Calculated properties

Formula & Symmetry & Case & Functional & Result \\
\hline
TaHfCa$_2$N$_4$ & #10 & - & MS-B86bl & DOS near E$_F$ (about ±0.4 eV) 0.198 states/eV per atom \\
AuTi$_2$ & #139 & neutral Au vacancy, supercell of 27 atoms & DFT-PBEsol & DOS near E$_F$ (about ±0.4 eV) 0.782 states/eV per atom \\
CuSc$_6$Te$_2$ & #189 & I dopant on a Te site, 1 of 6 replaced & DFT-r2SCAN & cell parameter a 7.788 Å; unit cell dimension c 3.760 Å; average distance from the impurity site to the 9 nearest atoms 3.059 Å; relative change in volume per atom 0.055 % \\
Be$_2$AsN$_3$ & #36 & - & PET-OMat-S (machine-learned potential) & G$_{VRH}$ 150.2 GPa; E$_{VRH}$ 354.9 GPa; ν$_{VRH}$ 0.182; longitudinal wave velocity of the polycrystalline aggregate 9.543 km/s; polycrystalline transverse sound velocity 5.952 km/s; Debye characteristic temperature from elastic data 945.3 K \\